Relaxed structures from a DFT study of the Zn vacancy at the Se core of the 30° Shockley partial in ZnSe (F-43m)

They can include metastable forms and reference structures, such as a clean host or a free molecule. Learned potentials proposed many of the starting structures, and made any amorphous part.

The defect in the dipole's cell (Se288Zn287, charge -1, net moment 1 μB), relaxed in r2SCAN:
575
Lattice="21.4935 -19.6491 0.9503 20.2659 19.6491 -1.1305 0 0 16.0278" pbc="T T T"
Se 11.006 9.395 -0.547
Zn 27.236 10.256 -0.52
Se 27.238 12.683 -0.482
Se 15.685 6.113 -0.371
Zn 11.059 6.879 -0.408
Zn 24.949 6.974 -0.41
Se 17.99 9.387 -0.378
Se 24.937 9.412 -0.428
Zn 13.328 10.174 -0.431
Zn 20.294 10.207 -0.375
Se 13.359 12.665 -0.437
Se 20.318 12.665 -0.352
Zn 15.686 13.458 -0.362
Zn 22.632 13.5 -0.383
Zn 22.711 3.686 -0.264
Se 22.662 6.132 -0.348
Zn 17.972 6.917 -0.343
Se 22.677 15.95 -0.311
Zn 18.079 16.758 -0.266
Se 20.434 2.857 -0.24
Se 25.243 -0.424 -0.067
Zn 20.585 0.412 -0.083
Zn 27.485 0.465 -0.091
Zn 13.659 0.556 -0.062
Se 11.447 -0.447 -0.024
Se 16.154 -3.686 0.148
Se 23.116 -3.682 0.095
Zn 18.437 -2.851 0.084
Zn 25.424 -2.883 0.123
Se 27.867 -6.948 0.248
Se 30.204 -3.623 0.232
Se 13.918 -6.965 0.333
Zn 30.191 -6.135 0.324
Zn 11.546 -2.836 0.284
Zn 9.294 -6.162 0.531
Se 9.282 -3.751 0.589
Zn 32.557 -2.918 0.573
Se 37.236 -3.718 0.662
Zn 4.736 -2.847 0.756
Se 39.696 -0.427 0.811
Se 4.855 -0.402 0.906
Se 32.769 -0.416 0.856
Zn 37.418 0.414 0.858
Zn 9.348 0.452 0.948
Zn 2.577 0.429 0.973
Se 37.584 2.864 1.059
Zn 5.133 3.669 1.192
Zn 33.083 3.794 1.203
Se 9.84 2.782 1.292
Se 33.068 6.208 1.271
Zn 30.741 0.668 1.404
Zn 7.554 6.878 1.389
Se 30.755 3.034 1.454
Se 12.164 5.968 1.516
Zn 28.409 7.029 1.46
Se 28.408 9.451 1.471
Zn 26.085 13.501 1.537
Se 26.13 6.159 1.59
Zn 14.38 6.862 1.598
Se 14.5 9.369 1.569
Se 21.465 9.394 1.626
Zn 16.804 10.179 1.622
Zn 23.766 10.225 1.583
Se 16.844 12.653 1.64
Se 23.774 12.669 1.611
Se 16.936 2.862 1.727
Se 23.897 2.857 1.747
Zn 19.214 3.663 1.748
Zn 26.154 3.725 1.664
Se 19.181 6.121 1.664
Zn 21.472 6.941 1.654
Zn 19.162 13.475 1.656
Se 19.218 15.936 1.728
Zn 21.545 16.777 1.705
Se 14.835 -0.415 1.945
Se 21.775 -0.418 1.936
Se 28.707 -0.407 1.937
Zn 17.098 0.43 1.912
Zn 24.051 0.414 1.918
Se 24.252 -16.768 2.106
Zn 19.646 -15.945 2.133
Se 19.623 -3.68 2.095
Se 26.639 -3.675 2.147
Zn 21.92 -2.867 2.084
Zn 14.963 -2.834 2.136
Se 19.706 -13.494 2.207
Se 26.672 -13.509 2.222
Zn 22.035 -12.674 2.187
Se 22.046 -10.215 2.209
Zn 17.418 -9.386 2.247
Zn 24.374 -9.413 2.225
Se 17.384 -6.947 2.226
Se 24.357 -6.946 2.19
Zn 26.68 -6.155 2.236
Zn 19.689 -6.126 2.178
Zn 28.961 -2.898 2.193
Zn 15.126 -12.64 2.292
Se 29.026 -10.263 2.313
Se 15.106 -10.211 2.328
Se 31.354 -6.946 2.347
Zn 12.747 -6.126 2.336
Se 12.694 -3.71 2.289
Zn 31.353 -9.451 2.398
Zn 10.46 -9.391 2.48
Se 10.446 -6.972 2.525
Zn 33.691 -6.186 2.512
Se 33.736 -3.696 2.579
Zn 8.155 -2.896 2.609
Se 5.834 -3.718 2.744
Zn 36.09 -2.906 2.668
Se 36.237 -0.434 2.847
Zn 40.868 0.419 2.823
Se 8.283 -0.524 2.856
Zn 6.063 0.401 2.943
Zn 33.993 0.461 2.881
Se 1.39 -0.414 2.955
Zn 36.48 3.717 3.075
Se 6.269 2.845 3.201
Se 34.153 2.888 3.185
Zn 8.717 3.484 3.271
Zn 31.911 7.024 3.292
Se 8.693 6.029 3.394
Se 29.591 6.233 3.45
Zn 11.048 6.86 3.421
Zn 29.552 3.826 3.473
Se 11.004 9.38 3.467
Zn 27.235 10.252 3.488
Se 27.233 12.678 3.528
Se 13.434 2.808 3.585
Se 15.676 6.09 3.606
Zn 24.948 6.972 3.597
Se 17.986 9.378 3.627
Se 24.935 9.41 3.58
Zn 13.325 10.168 3.553
Zn 20.291 10.201 3.631
Se 13.356 12.66 3.57
Zn 15.684 13.456 3.642
Zn 22.629 13.495 3.625
Se 27.334 2.889 3.672
Zn 15.673 3.597 3.737
Zn 22.711 3.684 3.741
Se 22.661 6.131 3.659
Zn 17.962 6.906 3.654
Se 20.315 12.66 3.655
Se 22.672 15.945 3.697
Zn 18.078 16.758 3.739
Se 20.434 2.855 3.764
Se 18.302 -0.415 3.93
Se 25.243 -0.425 3.939
Zn 20.581 0.411 3.921
Zn 13.662 0.457 3.944
Zn 27.485 0.464 3.915
Se 11.416 -0.521 3.962
Se 20.772 -16.776 4.129
Zn 23.113 -15.949 4.112
Se 16.146 -3.685 4.144
Se 23.117 -3.683 4.101
Zn 18.433 -2.854 4.087
Zn 25.424 -2.884 4.129
Se 23.178 -13.49 4.187
Zn 18.571 -12.664 4.218
Zn 25.522 -12.691 4.214
Se 18.57 -10.217 4.245
Se 25.534 -10.218 4.233
Zn 20.888 -9.4 4.212
Se 20.862 -6.947 4.184
Zn 16.211 -6.119 4.229
Zn 23.176 -6.142 4.185
Se 30.204 -3.622 4.24
Se 16.249 -13.491 4.283
Zn 13.943 -9.388 4.339
Zn 27.873 -9.431 4.296
Se 13.913 -6.961 4.332
Se 27.866 -6.942 4.254
Zn 30.191 -6.133 4.331
Zn 11.549 -2.875 4.333
Se 11.628 -10.204 4.467
Zn 9.283 -6.157 4.551
Se 9.263 -3.749 4.617
Zn 32.556 -2.918 4.581
Se 37.234 -3.72 4.668
Zn 4.731 -2.859 4.771
Se 39.695 -0.427 4.814
Se 4.823 -0.41 4.905
Se 32.769 -0.417 4.863
Zn 37.418 0.414 4.864
Zn 2.554 0.432 4.968
Se 37.584 2.863 5.066
Zn 5.122 3.679 5.186
Zn 33.082 3.794 5.21
Se 33.068 6.209 5.278
Zn 7.54 6.898 5.346
Zn 30.74 0.668 5.41
Se 9.917 2.801 5.419
Se 30.754 3.033 5.46
Zn 12.284 3.585 5.522
Se 12.183 6.085 5.52
Zn 28.409 7.027 5.468
Se 28.408 9.448 5.479
Zn 26.09 13.512 5.546
Se 26.13 6.158 5.597
Zn 14.493 6.879 5.588
Se 14.498 9.37 5.572
Se 21.466 9.395 5.634
Zn 16.809 10.178 5.623
Zn 23.768 10.229 5.59
Se 16.841 12.651 5.646
Se 23.778 12.673 5.62
Zn 26.155 3.724 5.671
Se 19.18 6.121 5.667
Zn 21.475 6.943 5.659
Zn 19.16 13.473 5.662
Se 19.213 15.934 5.734
Zn 21.539 16.778 5.712
Zn 10.275 0.374 5.84
Se 16.969 2.846 5.751
Se 23.897 2.856 5.754
Zn 19.248 3.666 5.762
Se 21.776 -0.42 5.938
Se 28.706 -0.407 5.944
Zn 17.117 0.406 5.921
Zn 24.052 0.413 5.923
Se 14.846 -0.442 5.968
Se 24.248 -16.766 6.114
Zn 19.646 -15.945 6.141
Se 19.622 -3.682 6.098
Zn 21.92 -2.869 6.089
Se 19.706 -13.494 6.214
Se 26.666 -13.501 6.221
Zn 22.036 -12.674 6.194
Se 22.046 -10.215 6.216
Zn 24.373 -9.413 6.231
Se 17.383 -6.947 6.23
Se 24.356 -6.946 6.198
Zn 26.679 -6.156 6.245
Zn 19.688 -6.128 6.183
Se 26.638 -3.676 6.155
Zn 14.983 -2.865 6.155
Zn 28.96 -2.898 6.2
Zn 15.125 -12.639 6.298
Se 29.021 -10.255 6.311
Se 15.104 -10.209 6.332
Zn 17.417 -9.387 6.252
Se 12.711 -3.735 6.311
Zn 31.349 -9.453 6.399
Se 31.353 -6.95 6.356
Zn 12.752 -6.153 6.351
Zn 10.46 -9.399 6.488
Se 10.447 -6.98 6.533
Zn 33.691 -6.189 6.517
Se 33.735 -3.699 6.587
Zn 8.162 -2.856 6.65
Zn 36.09 -2.907 6.675
Se 5.845 -3.704 6.755
Zn 40.863 0.419 6.829
Se 8.208 -0.439 6.884
Se 36.236 -0.436 6.854
Zn 5.982 0.461 6.91
Zn 33.993 0.46 6.888
Se 1.382 -0.413 6.96
Zn 36.478 3.717 7.08
Se 6.284 2.892 7.196
Se 34.151 2.888 7.191
Zn 8.699 3.64 7.345
Zn 31.911 7.023 7.3
Se 8.671 6.115 7.393
Zn 29.553 3.826 7.48
Se 29.592 6.233 7.457
Zn 11.023 6.87 7.506
Se 11.009 9.375 7.473
Zn 27.237 10.258 7.495
Se 27.238 12.685 7.535
Se 15.687 6.111 7.629
Zn 24.95 6.974 7.604
Se 17.985 9.382 7.634
Se 24.938 9.413 7.586
Zn 13.332 10.167 7.567
Zn 20.293 10.204 7.638
Se 13.356 12.655 7.577
Zn 15.684 13.453 7.649
Zn 22.628 13.497 7.632
Se 13.45 2.836 7.657
Se 27.334 2.89 7.68
Zn 15.75 3.646 7.723
Se 22.663 6.132 7.665
Zn 17.991 6.917 7.665
Se 20.313 12.661 7.661
Se 22.667 15.947 7.702
Zn 18.076 16.756 7.746
Se 20.445 2.853 7.779
Zn 22.722 3.686 7.752
Se 18.316 -0.421 7.939
Se 25.242 -0.424 7.945
Zn 20.594 0.407 7.928
Zn 27.485 0.465 7.922
Se 11.46 -0.455 7.981
Zn 13.713 0.417 7.971
Se 20.771 -16.776 8.137
Zn 23.112 -15.947 8.123
Se 23.116 -3.682 8.107
Zn 18.445 -2.861 8.097
Zn 25.423 -2.883 8.135
Se 23.179 -13.488 8.195
Zn 18.569 -12.662 8.224
Zn 25.525 -12.692 8.224
Se 25.533 -10.22 8.241
Zn 20.886 -9.398 8.218
Se 20.861 -6.946 8.19
Zn 16.217 -6.129 8.239
Zn 23.174 -6.141 8.191
Se 16.158 -3.695 8.161
Se 30.203 -3.625 8.247
Se 16.248 -13.491 8.289
Se 18.568 -10.215 8.251
Zn 13.945 -9.394 8.349
Zn 27.873 -9.442 8.307
Se 13.919 -6.968 8.346
Se 27.866 -6.95 8.262
Zn 30.189 -6.136 8.338
Zn 11.545 -2.86 8.309
Se 11.629 -10.205 8.476
Zn 9.292 -6.153 8.554
Se 9.274 -3.738 8.622
Zn 32.556 -2.92 8.588
Se 37.232 -3.723 8.675
Zn 4.725 -2.85 8.773
Se 39.692 -0.429 8.822
Se 4.813 -0.402 8.898
Se 32.77 -0.418 8.871
Zn 37.415 0.413 8.871
Zn 9.393 0.325 9.049
Zn 2.547 0.433 8.977
Se 37.58 2.863 9.072
Zn 5.136 3.68 9.209
Zn 33.083 3.793 9.217
Se 33.069 6.207 9.285
Zn 30.741 0.667 9.418
Se 9.818 2.779 9.373
Zn 7.536 6.891 9.412
Se 30.755 3.033 9.467
Se 12.163 6.047 9.548
Zn 28.41 7.031 9.474
Se 28.41 9.453 9.485
Zn 12.193 3.537 9.624
Se 26.132 6.16 9.603
Zn 14.479 6.869 9.626
Se 14.491 9.358 9.584
Se 21.464 9.394 9.641
Zn 16.806 10.172 9.636
Zn 23.767 10.227 9.597
Se 23.773 12.669 9.625
Zn 26.084 13.509 9.553
Zn 26.159 3.726 9.679
Se 19.184 6.122 9.679
Zn 21.48 6.943 9.668
Se 16.838 12.645 9.654
Zn 19.157 13.47 9.67
Se 19.211 15.931 9.741
Zn 21.537 16.776 9.718
Se 16.958 2.851 9.752
Se 23.902 2.857 9.764
Zn 19.246 3.668 9.768
Se 21.78 -0.42 9.949
Zn 17.143 0.406 9.933
Zn 24.055 0.413 9.931
Se 14.875 -0.425 9.983
Se 28.706 -0.406 9.95
Se 24.256 -16.764 10.119
Zn 19.64 -15.944 10.145
Se 19.626 -3.683 10.11
Zn 21.924 -2.869 10.098
Se 19.703 -13.493 10.22
Se 26.665 -13.501 10.236
Zn 22.032 -12.671 10.199
Se 22.043 -10.213 10.222
Zn 24.37 -9.409 10.237
Se 17.385 -6.947 10.243
Se 24.354 -6.943 10.203
Zn 26.677 -6.153 10.248
Zn 19.69 -6.129 10.193
Se 26.637 -3.674 10.16
Zn 14.975 -2.86 10.156
Zn 28.959 -2.896 10.206
Zn 15.126 -12.641 10.306
Se 29.021 -10.261 10.328
Se 15.107 -10.211 10.342
Zn 17.419 -9.387 10.262
Se 12.702 -3.712 10.306
Zn 31.347 -9.457 10.413
Se 31.353 -6.955 10.361
Zn 12.751 -6.129 10.351
Zn 10.461 -9.388 10.495
Se 10.449 -6.968 10.541
Zn 33.69 -6.191 10.526
Se 33.735 -3.701 10.593
Zn 8.138 -2.84 10.636
Zn 36.09 -2.908 10.682
Se 5.829 -3.713 10.757
Zn 40.859 0.418 10.836
Se 36.238 -0.437 10.863
Zn 6.019 0.388 10.915
Zn 33.995 0.46 10.896
Se 8.229 -0.478 10.953
Se 1.378 -0.415 10.968
Zn 36.479 3.717 11.089
Se 6.272 2.847 11.211
Se 34.153 2.888 11.199
Zn 31.912 7.024 11.305
Zn 8.696 3.501 11.421
Se 8.677 6.034 11.418
Zn 29.554 3.827 11.488
Se 29.592 6.233 11.464
Se 11.004 9.365 11.479
Zn 27.237 10.259 11.502
Se 27.238 12.685 11.54
Se 15.682 6.104 11.644
Zn 11.008 6.858 11.553
Zn 24.951 6.975 11.611
Se 17.984 9.38 11.643
Se 24.938 9.413 11.593
Zn 13.327 10.164 11.584
Zn 20.292 10.203 11.646
Se 13.354 12.653 11.584
Zn 22.627 13.496 11.638
Se 13.425 2.812 11.671
Se 27.336 2.89 11.688
Zn 15.72 3.633 11.733
Se 22.664 6.133 11.673
Zn 17.985 6.914 11.677
Se 20.313 12.66 11.669
Zn 15.683 13.453 11.658
Se 22.666 15.945 11.71
Se 20.442 2.855 11.784
Zn 22.719 3.687 11.758
Zn 18.077 16.757 11.754
Se 11.439 -0.506 11.927
Zn 20.596 0.41 11.939
Zn 27.486 0.465 11.93
Se 18.319 -0.416 11.955
Se 25.244 -0.424 11.954
Zn 13.656 0.359 11.988
Se 20.765 -16.776 12.139
Zn 23.103 -15.945 12.119
Se 23.117 -3.682 12.116
Zn 18.44 -2.857 12.105
Zn 25.425 -2.884 12.144
Se 23.174 -13.486 12.199
Zn 18.571 -12.663 12.233
Zn 25.515 -12.682 12.232
Se 25.53 -10.212 12.246
Zn 20.888 -9.399 12.228
Se 20.862 -6.946 12.2
Zn 16.213 -6.117 12.247
Zn 23.176 -6.142 12.201
Se 16.151 -3.682 12.169
Se 16.249 -13.491 12.298
Se 18.57 -10.217 12.26
Zn 27.867 -9.426 12.314
Se 13.916 -6.96 12.347
Se 27.864 -6.938 12.266
Zn 30.189 -6.132 12.343
Se 30.203 -3.622 12.252
Zn 13.946 -9.387 12.354
Zn 11.562 -2.844 12.354
Se 11.631 -10.204 12.479
Zn 9.287 -6.137 12.564
Se 9.271 -3.73 12.621
Zn 32.556 -2.919 12.594
Se 37.234 -3.723 12.682
Zn 4.723 -2.853 12.78
Se 39.698 -0.428 12.834
Se 4.804 -0.406 12.912
Se 32.77 -0.417 12.878
Zn 37.42 0.413 12.881
Zn 2.541 0.432 12.983
Se 37.584 2.863 13.08
Zn 5.099 3.688 13.189
Zn 33.084 3.795 13.224
Se 33.068 6.209 13.292
Zn 30.741 0.668 13.425
Zn 7.534 6.906 13.399
Se 9.918 2.799 13.464
Se 30.755 3.034 13.475
Zn 28.41 7.029 13.481
Se 28.409 9.45 13.491
Se 12.18 6.086 13.567
Se 26.131 6.159 13.611
Se 14.498 9.375 13.594
Se 21.467 9.397 13.647
Zn 16.81 10.181 13.647
Zn 23.77 10.231 13.603
Se 23.779 12.675 13.631
Zn 26.091 13.515 13.557
Zn 12.288 3.575 13.734
Zn 26.156 3.725 13.686
Se 19.183 6.125 13.688
Zn 14.486 6.885 13.652
Zn 21.477 6.945 13.675
Se 16.842 12.653 13.661
Zn 19.161 13.475 13.678
Se 19.216 15.936 13.749
Zn 21.543 16.779 13.727
Zn 10.311 0.353 13.835
Se 16.95 2.858 13.752
Se 23.899 2.858 13.77
Zn 19.233 3.67 13.771
Zn 17.121 0.419 13.94
Zn 24.054 0.414 13.939
Se 14.858 -0.413 14.007
Se 21.779 -0.419 13.959
Se 28.707 -0.407 13.958
Se 24.232 -16.765 14.118
Se 19.624 -3.68 14.118
Zn 21.921 -2.868 14.105
Zn 19.646 -15.945 14.154
Se 19.706 -13.494 14.229
Se 26.661 -13.494 14.232
Zn 22.036 -12.674 14.211
Se 22.046 -10.215 14.231
Se 17.383 -6.946 14.247
Se 24.357 -6.945 14.213
Zn 19.689 -6.126 14.2
Se 26.639 -3.675 14.169
Zn 28.96 -2.897 14.214
Zn 14.978 -2.836 14.174
Zn 15.126 -12.638 14.313
Se 15.105 -10.208 14.348
Se 29.019 -10.248 14.322
Zn 17.417 -9.385 14.268
Zn 24.374 -9.413 14.25
Zn 26.679 -6.155 14.261
Se 12.718 -3.729 14.323
Zn 31.348 -9.449 14.42
Se 31.353 -6.946 14.363
Zn 12.756 -6.144 14.365
Zn 10.461 -9.397 14.498
Se 10.452 -6.979 14.539
Zn 33.691 -6.187 14.534
Se 33.736 -3.697 14.599
Zn 8.163 -2.853 14.653
Zn 36.091 -2.907 14.689
Se 5.844 -3.701 14.762
Se 8.201 -0.438 14.849
Zn 40.871 0.418 14.85
Se 36.238 -0.435 14.869
Zn 5.976 0.465 14.91
Zn 33.994 0.461 14.902
Se 1.394 -0.412 14.987
Zn 36.48 3.718 15.095
Se 6.243 2.893 15.186
Se 34.153 2.888 15.206
Zn 31.911 7.025 15.314
Zn 8.663 3.618 15.422
Se 8.683 6.115 15.401
Zn 29.553 3.826 15.495
Se 29.592 6.233 15.471
Se 27.335 2.89 15.694
Zn 15.639 3.621 15.715
Se 13.368 2.926 15.806
Se 18.31 -0.412 15.961
Se 20.771 -16.777 16.15
Zn 23.112 -15.948 16.136
Se 23.18 -13.49 16.21
Zn 18.57 -12.663 16.24
Zn 25.528 -12.696 16.245
Zn 20.888 -9.399 16.234
Se 20.862 -6.946 16.206
Zn 23.175 -6.141 16.208
Se 16.248 -13.49 16.304
Se 18.569 -10.216 16.266
Se 25.536 -10.222 16.257
Zn 27.877 -9.442 16.328
Zn 16.214 -6.118 16.253
Zn 13.945 -9.391 16.363
Se 11.629 -10.204 16.488
